DFT results

r2SCAN+SOC predicts that ordered ZnSe0.2Te0.8 in I-4m2 has a hole mass (harmonic mean over directions) of 0.212 m_e.
r2SCAN gives S3SeSiSn2 in Cm a volume of 28.4 Å³ per atom.
PBEsol gives VFePt2 in Pmmn (remark: doubtful; without LO-TO splitting) a top optical phonon of 266 cm⁻¹.
r2SCAN predicts that a (001)-oriented surface of RbAuBr4 (rubidium tetrabromoaurate(III)) in P2_1/c (slab thickness = 17.5 Å) has a surface energy of 0.09 J/m².
r2SCAN predicts that a neutral Ge-on-Ni antisite (site 2 of 3) in Ru3Pd2Ni3Ge8 in Pm (32-atom cell) has a density of states within about 0.4 eV of the Fermi level of 0.356 states/eV per atom.
PBEsol gives antimony at the selenium position (3-fold site) in a sheet of ZrSe3 (zirconium triselenide) (16.7% Sb substitution) (remark: doubtful: the cells may differ in a second way, such as a distortion that only some of them made, so their differences needn't come from the stated change) a density of states within about 0.4 eV of the Fermi level of 0.317 states/eV per atom.
r2SCAN+rVV10 predicts that chlorine at the sulfur position in ordered Cs2S0.5Se0.5 in R-3m (sublattice concentration 1/4) has a theoretical widest gap near the Fermi level of 1.965 eV and a theoretical gap between filled and empty levels of 0.000 eV.
MS1 gives cadmium at the tantalum position in M-yttrium orthotantalate (sublattice concentration 1/4) (remark: doubtful: it includes the strain energy of another functional's geometry) a substitution energy of 11.56 eV.
PBEsol predicts that the Co5CrGa4 (101) surface in P4/mmm (slab thickness = 8.3 Å) has a mean distance to the nearest neighbour of 2.383 Å, a distance between the film's outermost nuclei of 7.622 Å and a shortest distance between two atoms of 2.239 Å.
HISS gives the Au6CuIn2 (001) surface in P4_2/mnm (slab thickness = 4.0 Å) (remark: doubtful: it includes the strain energy of another functional's geometry) a surface energy of 0.98 J/m².
PBEsol gives niobium at the platinum position (11-fold site) in Pt2Si (diplatinum silicide) in P31m (sublattice concentration 1/18) a lattice constant a of 6.470 Å, a lattice constant c of 3.643 Å, a mean distance from the doped site to its 11 nearest neighbours of 2.860 Å and a change in volume per atom of 1.072 %.
HSE06 predicts that the Hg2MgSSe2 (010) surface in Cmc2_1 (slab thickness = 10.9 Å) has an electron affinity of 4.38 eV.
LDA predicts that the Ni3V2 (110) surface in Cmcm (slab thickness = 8.3 Å) (remark: doubtful) has a work function of 3.80 eV.
PBEsol gives the O6Si2V (001) surface in C2/c (slab thickness = 10.0 Å) a net moment of 0.11 μB per atom.
HISS predicts that Ga3Hf3Zn in C2/m has a theoretical band gap of 0.00 eV.
SevenNet-l3i5 (machine-learned potential) predicts that Pt8Sn in I4/mmm (remark: without LO-TO splitting) has a top optical phonon of 152 cm⁻¹.
HSE06 predicts that FeN3Pt3Ti6V2 in C2/m has a theoretical band gap of 0.00 eV.
PET-OMat-S (machine-learned potential) predicts that Pd5Pt4Zn4 in I4/m has a lowest optical phonon at the zone centre (negative if imaginary) of 46.65 cm⁻¹.
r2SCAN predicts that GeMgPdPt in F-43m has a density of states within about 0.2 eV of the Fermi level of 0.414 states/eV per atom and a mean Fermi velocity of 7.091 10⁵ m/s.
r2SCAN predicts that a neutral Th vacancy (6-fold site) in Th3N4 in R-3m (28-atom cell, N-rich) (remark: doubtful) has a defect formation energy of 6.17 eV.
PBEsol gives gold at the platinum position (next to 8 Cr and 4 Pt) in Cr5Pt3 in Cmmm (sublattice concentration 1/12) (remark: doubtful) a density of states within about 0.4 eV of the Fermi level of 0.833 states/eV per atom, a spin polarisation near the Fermi level of 8.68 %, a net spin moment of the cell of 10.94 μB and a largest spin moment on one atom of 2.366 μB.
HSE06 gives the (110) surface of Si2GeSn in Fmm2 (13.0 Å film, hydrogen-capped) an electron affinity of 3.72 eV.
vdW-DF3-opt1 predicts that the C5MoTa2Zr2 (010) surface in Imm2 (slab thickness = 6.8 Å) (remark: doubtful: it includes the strain energy of another functional's geometry) has a surface energy of 1.79 J/m².
r2SCAN-L gives Al3RhSc3Sn2 in P-62m (remark: doubtful: it includes the strain energy of another functional's geometry) an energy of formation of -0.70 eV per atom.
HSEsol predicts that the I2KTl (11-20) surface in R-3m (slab thickness = 4.9 Å) (remark: doubtful: it includes the strain energy of another functional's geometry) has a surface energy of 0.12 J/m².
WC gives a thin film exposing the (001) face of PPdTi (≈11-Å-thick layer with the outermost Ti substituted by V, indices in the ordered crystal's lattice basis) a net moment of 0.25 μB per atom.
PBEsol gives Br2I2Ra in P1 a hole mass (harmonic mean over directions) of 1.820 m_e.
r2SCAN gives BC3FeMn3 in Pm a net moment of 1.15 μB per atom.
LDA predicts that iodine at the selenium position in ordered GaSe0.5S0.5 in R3m (sublattice concentration 1/7) has a theoretical widest gap near the Fermi level of 1.044 eV and a theoretical gap between filled and empty levels of 0.000 eV.
PBEsol predicts that Sn substituting for Al in SrGaAlS4 in P4/nbm (1 in 4) has a net spin moment of the cell of 1 μB and a largest spin moment on one atom of 0.176 μB.
PBEsol predicts that gallium at the indium position in Au2CaIn in P6_3/mmc (sublattice concentration 1/8) has a substitution energy of 0.09 eV.
PBEsol predicts that the Hf3In3Zr (0001) surface in P6_3/m (slab thickness = 7.5 Å) has a theoretical band gap of 0.00 eV.